DFT results

[HSE06-D3//r2SCAN+rVV10] Ru(EtCp)2 adsorbed on α-cristobalite SiO2(101) with 2.4 OSiMe3 and 2.4 OH per nm², coverage 0.61 × 10¹⁴ cm⁻², molecular state (remark: not checked against measurements; one of several forms of this termination): Ead (negative values indicate attraction to the surface) = -0.70 eV